DFT results

| crystal | space group | case | method | remark | result |
|---|---|---|---|---|---|
| KInO2 | R-3m, No. 166 | point defect Zn_In, sublattice concentration 1/7 | PBEsol+D3(BJ) | doubtful: it includes the strain energy of another functional's geometry | substitution energy E_sub 2.78 eV |
| Ba2PdAu3Zn4 | P-4m2 | neutral Au-on-Zn antisite (site 3 of 3), 30-atom cell, from the pure elements | PBEsol | - | defect formation enthalpy ΔH_f 0.03 eV |
| Co3Ni | R-3m | - | MEAM (force field) | - | stiffness matrix element C44 79.32 GPa; Poisson's ratio ν_H in the Hill approximation 0.310; polycrystalline longitudinal sound velocity 6.029 km s⁻¹; transverse elastic wave velocity in the polycrystal 3.160 km s⁻¹; elastic Debye temperature θ_D 473.0 K |
| AgAuPdSn | P3m1 | - | TM | - | DOS near E_F (about ±0.2 eV) 0.332 states/eV per atom; mean Fermi velocity ⟨v_F⟩ 7.090 10⁵ m/s |